A (001)-oriented surface of CeOs4B4 (P42/n) (outermost layer Os2B2, subsurface Ce) was studied in r2SCAN, where its outer atoms move out from slab middle (Os) equals -0.18 Å and its outer atoms move out from slab middle (B) equals -0.16 Å.

Within r2SCAN, a dilute Si solute in Zr4CuP (P4/mcc) (remark: it replaces P; with a chemical potential of -3.6 eV for the replaced atom) is found to have a heat of solution from its element of -2.72 eV.

Si on Zr's site next to interstitial F in monoclinic ZrO2 (P21/c) was studied in HSE06 (remark: Si_Zr–F_i can rearrange into a lower defect), where its net spin moment (charge -1) equals 0 μB.

Within r²SCAN+U, a (10-1)-oriented surface of La2NiScO6 (P21/c) (outermost layer O, subsurface O and O, from the bulk band edges) is found to have an electron affinity of 4.7 eV.